La2Pd2O5(110) (P42/m) grown on WS2(0001) (P63/mmc); r2SCAN+rVV10 with HSE06 band edges; VBM of La2Pd2O5 relative to WS2 -0.265 eV; CBM of La2Pd2O5 relative to WS2 1.09 eV
As2 Cu1 Ga3 Te2 in P-4m2; r2SCAN; ΔHf -0.38 eV/atom
Cu(111) on TaN-ended Ta2N(11−21) (ε-Fe2N structure); r2SCAN+rVV10; W_sep 3.40 J/m^2; adhesion energy Wad (capped at twice the metal's surface energy) 3.40 J/m^2; contact angle θ 33.4 °; equilibrium interfacial distance d0 2.17 Å
La2O3(0001) (P-3m1) grown on Mg2Si(111) (Fm-3m); r2SCAN+rVV10 with HSE06 band edges; VBM of La2O3 relative to Mg2Si -3.50 eV; CBM of La2O3 relative to Mg2Si 1.23 eV
In0.375Al0.625P/MgS0.6875Se0.3125 on GaAs(110); HSE06+SOC (remark: this method failed a lab check: barrier for electrons); CBM of MgS0.6875Se0.3125 relative to In0.375Al0.625P 0.297 eV
Ag(001) on TiO2(101) (rutile structure); r2SCAN+rVV10 (remark: this method failed a lab check: a work of adhesion's change between two substrates); W_sep 0.830 J/m^2; adhesion energy Wad (capped at twice the metal's surface energy) 0.826 J/m^2; contact angle θ 111 °
Ia-3 Dy2O3(110) on Pca21 ZrO2(110); r2SCAN+rVV10 with HSE06 band edges (remark: 4f levels left out); VBM of Dy2O3 relative to ZrO2 -0.168 eV; CBM of Dy2O3 relative to ZrO2 -0.177 eV
Fm-3m PbS(111) on R-3m YOF(0001); r2SCAN+rVV10; W_sep 0.184 J/m^2; shortest nearest-neighbour distance across the interface 2.86 Å; dipole potential step across the interface 0.0970 eV
PbTiO3(210) (P4mm)/Ba2BiSbO6(01-12) (R-3); r2SCAN+rVV10; shortest nearest-neighbour distance across the interface 1.81 Å
InP(110) (F-43m) grown on LaSF(101) (P4/nmm), fit 4; r2SCAN+rVV10 with HSE06 band edges; VBM of InP relative to LaSF 1.25 eV; CBM of InP relative to LaSF 0.275 eV
MoSe2/BiBrTe vdW heterojunction; HSE06 with r2SCAN's spin-orbit shift; computed band gap Eg of BiBrTe 1.41 eV; computed band gap Eg of MoSe2 1.79 eV
LaRu2(110) (Fd-3m)/Ga2O3(01-12) (R-3c); r2SCAN+rVV10; shortest nearest-neighbour distance across the interface 2.03 Å; dipole potential step across the interface -0.509 eV
Ti2AlN(0001) (P63/mmc)/VP(10-10) (P63/mmc); r2SCAN+rVV10; W_sep 3.90 J/m^2; shortest nearest-neighbour distance across the interface 2.27 Å; contact potential difference Φ(Ti2AlN) − Φ(VP) 0.0205 eV
YGa2(0001) (P6/mmm)/CdCN2(01-12) (R-3m); r2SCAN+rVV10; shortest nearest-neighbour distance across the interface 2.33 Å; dipole potential step across the interface 0.439 eV
TiAl3(101) (I4/mmm) contact on NbO2(101) (I41/a); r2SCAN+rVV10 with HSE06 band edges (remark: this method failed a lab check: a barrier's change between two metals on one substrate); n-type barrier height 0.431 eV; p-type barrier height 1.09 eV
Fm-3m Au(111) on Pa-3 MgTe2(100); r2SCAN+rVV10; shortest nearest-neighbour distance across the interface 2.66 Å; dipole potential step across the interface 0.429 eV